Calculated properties

Mg3RhIn3Ge2 [P-62m, no. 189] | DFT (r2SCAN) | 4s-projected electron count per Ge site in the occupied bands: 1.5 | DOS-weighted average of E − EF over occupied Ge 4s states: -8.38 eV | 4p-projected electron count per Ge site in the occupied bands: 3.5 | DOS-weighted average of E − EF over occupied Ge 4p states: -2.71 eV